DFT results

1. Ta3Al3B (#227): r2SCAN lightness (L*) 77, CIELAB a* 1, b* value 4, chroma C* 5
2. Mg5Pt6Au (Immm): r2SCAN lightness (L*) 81, CIELAB a* -2, b* value 6, chroma C* 7
3. CaPt2SnSb (#11): r2SCAN lightness (L*) 79, CIELAB a* -2, b* value 18, chroma C* 18
4. Ba2Pd6As3 (P-62m): r2SCAN lightness (L*) 74, CIELAB a* 4, b* value -3, chroma C* 5